Computed values

With vdW-DF-cx, we obtain for W$_{6}$NbCN$_{6}$ (P3m1) a D(E) averaged from about 0.4 eV below to about 0.4 eV above E$_{F}$ of 0.428 states/eV per atom.
With HSE, we obtain for substitutional C on the O site ($\mathrm{C_{O}}$) (6-fold site) in T′-CuLa$_{2}$O$_{4}$ (I4/mmm) (1/20 substitution) (remark: doubtful: this method may have relaxed the cell to another structure than the given one) a D(E) averaged from about 0.4 eV below to about 0.4 eV above E$_{F}$ of 0.125 states/eV per atom.
Calculations on Nb substituting for Ta in TaB (Cmcm) (1 in 14) with BLYP yield a D(E) averaged from about 0.4 eV below to about 0.4 eV above E$_{F}$ of 0.217 states/eV per atom.
Calculations on Pt$_{2}$Mo (C2/m) with TM yield a D(E) averaged from about 0.4 eV below to about 0.4 eV above E$_{F}$ of 0.601 states/eV per atom.
Calculations on RhPdSe$_{3}$ (R$\bar{3}$) with optB88-vdW yield a D(E) averaged from about 0.4 eV below to about 0.4 eV above E$_{F}$ of 0.565 states/eV per atom.
With r²SCAN, we obtain for MgY2Zn3 (P-3m1) a D(E) averaged from about 0.4 eV below to about 0.4 eV above E$_{F}$ of 0.475 states/eV per atom.
With HSEsol, we obtain for Mo substituting for Ru in RuN2 (Pnnm) (1 in 8) a D(E) averaged from about 0.4 eV below to about 0.4 eV above E$_{F}$ of 0.206 states/eV per atom.
Calculations on a neutral vacancy on the W sublattice ($\mathrm{V_{W}}$) (site 2 of 2) in W$_{3}$Ta$_{2}$C$_{5}$ (P$\bar{6}$m2) (40-atom simulation cell) with r2SCAN+rVV10 yield a D(E) averaged from about 0.4 eV below to about 0.4 eV above E$_{F}$ of 0.411 states/eV per atom.
With GGA-PBEsol, we obtain for a neutral vacancy on the Cu sublattice ($\mathrm{V_{Cu}}$) (14-fold site) in Cu$_{5}$Pd$_{5}$B$_{2}$ (F$\bar{4}$3m) (24-atom simulation cell) a D(E) averaged from about 0.4 eV below to about 0.4 eV above E$_{F}$ of 0.350 states/eV per atom.
Calculations on V substituting for W in MgWRh6 (P4/mmm) (1 in 4) with r2SCAN+SOC yield a D(E) averaged from about 0.4 eV below to about 0.4 eV above E$_{F}$ of 0.827 states/eV per atom.
Calculations on neutral interstitial H ($\mathrm{H_{i}}$) in Sn$_{2}$Pd$_{9}$Fe (P4/mmm) (24-atom simulation cell) with GGA-PBEsol yield a D(E) averaged from about 0.4 eV below to about 0.4 eV above E$_{F}$ of 0.574 states/eV per atom, a spin polarization near the Fermi level of -21.50 %, a total spin magnetic moment of the cell of 9.223 μB and a highest spin magnetic moment among all atomic sites of 3.411 μB.
With GGA-PBEsol, we obtain for Ni$_{4}$Pt$_{3}$Co$_{3}$Fe$_{2}$ (P$\bar{1}$) a D(E) averaged from about 0.4 eV below to about 0.4 eV above E$_{F}$ of 1.094 states/eV per atom, a spin polarization near the Fermi level of -50.51 %, a highest spin magnetic moment among all atomic sites of 2.800 μB and an alloy formation enthalpy from the P$\bar{1}$ parent compounds FePt$_{3}$Ni$_{2}$ and FeCo$_{3}$Ni$_{2}$ of -3.070 meV atom⁻¹.
With r2SCAN+SOC, we obtain for Sc5SeS5 (P-1) a D(E) averaged from about 0.4 eV below to about 0.4 eV above E$_{F}$ of 0.376 states/eV per atom.
With HSE, we obtain for a neutral vacancy on the Ge sublattice ($\mathrm{V_{Ge}}$) in CdNa$_{6}$Ge$_{2}$ (C2/m) (36-atom simulation cell) a D(E) averaged from about 0.4 eV below to about 0.4 eV above E$_{F}$ of 0.211 states/eV per atom.
Calculations on substitutional In on the Zn site ($\mathrm{In_{Zn}}$) (6-fold site) in Zn$_{8}$PtCa$_{3}$ (R$\bar{3}$m) (1/32 substitution) with HSE yield a D(E) averaged from about 0.4 eV below to about 0.4 eV above E$_{F}$ of 0.356 states/eV per atom.
With r2SCAN-L, we obtain for In$_{2}$Au$_{2}$Ca (P$\bar{1}$) a D(E) averaged from about 0.4 eV below to about 0.4 eV above E$_{F}$ of 0.320 states/eV per atom.